Fe8CrSc3 (R3m) | DFT (r2SCAN) | magnetic moment: 1.04 μB/atom
Cs2ScPu3O12 (C2/m) | r2SCAN+U | magnetic moment: 0.00 μB/atom
NpY3Rb4S8 (R-3m) | r2SCAN+rVV10 | magnetic moment: 0.25 μB/atom
Ga2Ru3V (P4/mmm) | DFT (r2SCAN) | magnetic moment: 0.00 μB/atom
Bi4NiCe2 (P-4m2) | r2SCAN+rVV10 | magnetic moment: 0.00 μB/atom
C12H14Cl4CuF2N2 (P21/c) | r2SCAN+rVV10 | magnetic moment: 0.03 μB/atom
BaSbTeO6 (P312) | DFT (r2SCAN) | magnetic moment: 0.07 μB/atom
Cr3PdP4 (Pm) | DFT (r2SCAN) | magnetic moment: 0.37 μB/atom
Ra2GdNbO6 (Fm-3m) | DFT (r2SCAN) | magnetic moment: 0.70 μB/atom
WV3Hf2 (R-3m) | DFT (r2SCAN) | magnetic moment: 0.05 μB/atom
SrCuMnSe3 (Cmcm) | DFT (r2SCAN) | magnetic moment: 0.67 μB/atom
Cu2TiSn (P4/mmm) | DFT (r2SCAN) | magnetic moment: 0.00 μB/atom
Mo2LaCaO8 (I-4) | r2SCAN+U | magnetic moment: 0.00 μB/atom
PtCuCl6 (C2/m) | r2SCAN+rVV10 | magnetic moment: 0.00 μB/atom
Cu3La4O4S4 (I-42m) | DFT (r2SCAN) | magnetic moment: 0.00 μB/atom
InAgSc (P63/mmc) | DFT (r2SCAN) | magnetic moment: 0.13 μB/atom
Cr2P3O12 (R-3c) | r2SCAN+U | magnetic moment: 0.18 μB/atom
USrK2Cl8 (P2/m) | r2SCAN+U | magnetic moment: 0.17 μB/atom
PtMnSe4 (C2/m) | r2SCAN+rVV10 | magnetic moment: 0.00 μB/atom
Ta3CeO9 (C2/m) | r2SCAN+U | magnetic moment: 0.00 μB/atom
Mg2Mn12As7 (Pm) | DFT (r2SCAN) | magnetic moment: 0.00 μB/atom
AlFeMg14O16 (Pmmm) | r2SCAN+U | magnetic moment: 0.00 μB/atom
Mo9Se11 (Cmcm) | DFT (r2SCAN) | magnetic moment: 0.00 μB/atom
NbTiMg (Cmme) | DFT (r2SCAN) | magnetic moment: 0.00 μB/atom